- TiMo2ZnC2 (P6_3/mmc): r²SCAN shear elastic modulus 132 GPa, Young's modulus of elasticity 331 GPa
- Li2NiHfO4 (P2/c): r2SCAN+U theoretical density 6.77 g/cm3, energy above the convex hull of competing phases 22 meV/atom
- TlAl2As3 (Cc): r2SCAN+rVV10 net spin moment 0.00 μB/atom
- Cs2Te2S (Pnma): r2SCAN+rVV10 atomic volume 39.1 Å³ per atom
- LuScNi4B4C2 (P4/mmm), (113) face, NSP calculation: r²SCAN γ_surf 2.00 J/m2
- PtInTaO6 (P4_2nm), (211) face: r²SCAN (remark: may be polar) γ_surf 1.65 J/m2
- CaMnAlF7 (P2/m), (011) face: r2SCAN+U γ_surf 0.43 J/m2
- CaHf6TiCo6PtSb7As (R3m), temperature: 300: Boltzmann equation in PET-MAD, on a structure that the potential relaxed and DFT didn't proportion of lattice thermal conductivity due to interband phonon tunnelling at 300 K (Boltzmann transport, machine-learned interatomic potential) 3.68 %, fraction of the scattering of heat-carrying phonons arising from four-phonon (4ph) processes at 300 K in a Boltzmann transport calculation with a machine learning interatomic potential (MLIP) 2.9 %, phonon mean-free-path at a normalised accumulated thermal conductivity of 0.5 at 300 K (Peierls–Boltzmann equation, ML interatomic potential) 39.6 nm, lattice thermal conductivity κa at 300 K (Boltzmann transport, ML potential) 6.42 W/(m K), lattice thermal conductivity along the b axis at 300 K from the Boltzmann transport equation with a machine-learning potential 6.42 W/(m K), c-axis lattice thermal conductivity at 300 K from the Boltzmann transport equation with a machine-learned potential 2.06 W/(m K)
- Mg2SnGeN4 (Pmn21): HSE ΔHf -0.48 eV atom⁻¹
- stannite-type Cu2HgSiTe4: r²SCAN net spin moment 0.00 μB/atom
- Be3GeP2S2 (P-4m2): r²SCAN net spin moment 0.00 μB/atom
- KSbP2S6 (P2_1), (10-1) face: r2SCAN+rVV10 γ_surf 0.20 J/m2
- Ba3BO4F (I4/mcm), (100) surface: r²SCAN (remark: perhaps lowered by a distortion) γ_surf 0.54 J/m2
- LiNbO3-type ZnGeO3: r²SCAN atomic volume 9.5 Å³ per atom
- HfIr6InB (F-43m): GGA-PBEsol compression modulus 290 GPa
- Zr2OsPtSb2 (I-42d): Meep, on r2SCAN with the gap of HSE06 wire-grid polarizer extinction ratio at 365 nm 51.7 dB, WGP transmittance at 365 nm 56 %